| compound | space group | theory | index of refraction at 589 nm for light polarized perpendicular to the c-axis | n (E ∥ c, λ = 589 nm) |
|---|---|---|---|---|
| cerium magnesium aluminum sulfide Ce$_3$MgAlS$_7$ | #173 | r2SCAN shifted to the HSE06 gap | 2.30 | 2.26 |